DFT results

Compound  Method  Remark  Result
H-transfer step from adsorbed CH₂ to the Mo(111) surface, CH₂* → CH* + H*  RPBE//rev-vdW-DF2  -  activation barrier from the adsorbed reactant 0.43 eV
the reaction cyclo[C(CH(CH3)2)CH2CH2CH(CH3)CH2CH2]* → cyclo[C(CH(CH3)2)CH2CH2CH(CH3)CH2CH]* + H* on Ru(0001)  r2SCAN+rVV10//rev-vdW-DF2  the same calculation in rev-vdW-DF2 missed its lab check  activation barrier from the adsorbed reactant 0.57 eV
the reaction CF3CHO* → CF3CO* + H* on Rh(211)  optB88-vdW//rev-vdW-DF2  the same calculation in rev-vdW-DF2 missed its lab check  activation barrier from the adsorbed reactant 0.36 eV; energy of the transition state relative to the gas-phase reactant -1.26 eV
the reaction CHNH* → HCN* + H* on Ir(111)  optB88-vdW//rev-vdW-DF2  the same calculation in rev-vdW-DF2 missed its lab check  activation barrier from the adsorbed reactant 1.45 eV
reaction Ti(CH3CH(CH3)O)4(NH)* → Ti(CH3CH(CH3)O)4* + NH* on N/Ti-terminated TiN(100)  rev-vdW-DF2  this method missed its lab check; the barrier may be too low, as DFT didn't follow the whole path  activation barrier from the adsorbed reactant 1.66 eV
surface decomposition of CH₃CHC* to CH₂CHC* + H* on the Al termination of Al₃Ta(110)  RPBE//rev-vdW-DF2  -  activation barrier from the adsorbed reactant 1.47 eV
HCO(a) → CO(a) + H(a) on CoSi₂(110)-Co/Si  RPBE//rev-vdW-DF2  the saddle is mainly another motion than the bond's breaking  activation barrier from the adsorbed reactant 0.61 eV